Computed values

H–Fe pair (neutral atoms, isolated), sign convention: + for a positive Fe end, state: lowest found by scalar-relativistic r2SCAN → net electric dipole at a pair distance of 0.05 Å 0.34 D, net electric dipole at a pair distance of 0.07 Å 0.43 D, net electric dipole at a pair distance of 0.1 Å 0.42 D, net electric dipole at a pair distance of 0.125 Å 0.22 D, net electric dipole at a pair distance of 0.15 Å 0.20 D, net electric dipole at a pair distance of 0.2 Å 0.21 D
gaseous SeHF, name: fluorohydridoselenium by ωB97M-V without VV10//ωB97X-D3(BJ) → permanent dipole moment 1.88 D
Cl–Sc pair (neutral atoms, isolated), sign convention: + for a positive Sc end, state: lowest found by scalar-relativistic r2SCAN → net electric dipole at a pair distance of 0.15 Å -0.43 D, net electric dipole at a pair distance of 0.2 Å -0.16 D, net electric dipole at a pair distance of 0.25 Å -1.63 D, net electric dipole at a pair distance of 0.3 Å 0.33 D, net electric dipole at a pair distance of 0.35 Å 6.54 D, net electric dipole at a pair distance of 0.4 Å 6.48 D
gaseous Cu(acac)(C2Me2), C2Me2: 2-butyne, acac: acetylacetonato by PBE0-D3(BJ) → dipole moment μ 0.89 D, highest occupied molecular orbital eigenvalue, ε$_{HOMO}$ -6.17 eV, calculated HOMO-LUMO energy gap 5.39 eV, ZPVE 522.3 kJ/mol, molar entropy under standard conditions of pressure, 298 K 513 J/(mol K), calculated harmonic wavenumber of the strongest IR absorption band 1656 cm⁻¹
gaseous triplet CuH(SiHCl2)I by ωB97X-D3(BJ) (remark: a species has a lower, rearranged form; a species is a high-lying triplet, not what would really form) → total dipole moment 0.84 D
gaseous Pd(OH), name: hydroxopalladium by ωB97M-V without VV10//ωB97X-D3(BJ) → permanent dipole moment 3.87 D
gaseous AlF3(C2H4) by PBE0-D3(BJ) → dipole moment μ 4.22 D, highest occupied molecular orbital eigenvalue, ε$_{HOMO}$ -10.04 eV, calculated HOMO-LUMO energy gap 8.07 eV, ZPVE 160.9 kJ/mol, molar entropy under standard conditions of pressure, 298 K 370 J/(mol K), calculated harmonic wavenumber of the strongest IR absorption band 899 cm⁻¹
gaseous SnMe3(NH2), name: amidotrimethyltin by ωB97M-V without VV10//ωB97X-D3(BJ) → permanent dipole moment 1.14 D
gaseous In(HCOO)Cl2 by ωB97X-D3(BJ) → total dipole moment 2.30 D
an isolated pair of neutral Se and Kr atoms, lowest electronic state found, positive if the Kr end is positive by scalar-relativistic r2SCAN → net electric dipole at a pair distance of 1.3 Å 2.60 D, net electric dipole at a pair distance of 1.4 Å 2.80 D, net electric dipole at a pair distance of 1.5 Å 2.98 D, net electric dipole at a pair distance of 1.6 Å 3.14 D, net electric dipole at a pair distance of 1.8 Å 3.35 D, net electric dipole at a pair distance of 2 Å 3.37 D
gaseous Mg(NEt2)2 by PBE0-D3(BJ) → dipole moment μ 0.00 D, highest occupied molecular orbital eigenvalue, ε$_{HOMO}$ -5.26 eV, calculated HOMO-LUMO energy gap 4.88 eV, ZPVE 720.4 kJ/mol, molar entropy under standard conditions of pressure, 298 K 525 J/(mol K), calculated harmonic wavenumber of the strongest IR absorption band 2925 cm⁻¹
gaseous V(NtBu)(OiPr)3 by PBE0-D3(BJ) → dipole moment μ 3.12 D, highest occupied molecular orbital eigenvalue, ε$_{HOMO}$ -7.32 eV, calculated HOMO-LUMO energy gap 6.42 eV, ZPVE 1108.7 kJ/mol, molar entropy under standard conditions of pressure, 298 K 684 J/(mol K), calculated harmonic wavenumber of the strongest IR absorption band 1031 cm⁻¹
gaseous WOF4(NHMe2), name: (dimethylamine)tetrafluorooxotungsten by ωB97M-V without VV10//ωB97X-D3(BJ) → permanent dipole moment 5.05 D
gaseous Ir(EtCp)(CO)2 by PBE0-D3(BJ) → total dipole moment 4.18 D, orbital energy of the HOMO, ε$_{HOMO}$ -5.92 eV, calculated HOMO–LUMO energy gap 5.24 eV, zero-point vibrational energy 416.0 kJ/mol, molar entropy in the standard state at 298 K 464 J/(mol K)
gaseous [Zr(nPr)4]2 by PBE0-D3(BJ) → dipole moment μ 3.25 D, highest occupied molecular orbital eigenvalue, ε$_{HOMO}$ -6.33 eV, calculated HOMO-LUMO energy gap 4.96 eV, ZPVE 1938.0 kJ/mol, molar entropy under standard conditions of pressure, 298 K 1039 J/(mol K), calculated harmonic wavenumber of the strongest IR absorption band 3109 cm⁻¹
C–W pair (neutral atoms, isolated), sign convention: + for a positive W end, state: lowest found by scalar-relativistic r2SCAN → net electric dipole at a pair distance of 0.5 Å 0.86 D, net electric dipole at a pair distance of 0.6 Å -1.00 D, net electric dipole at a pair distance of 0.7 Å -0.43 D, net electric dipole at a pair distance of 0.8 Å 1.13 D, net electric dipole at a pair distance of 0.9 Å -1.17 D, net electric dipole at a pair distance of 1 Å 1.33 D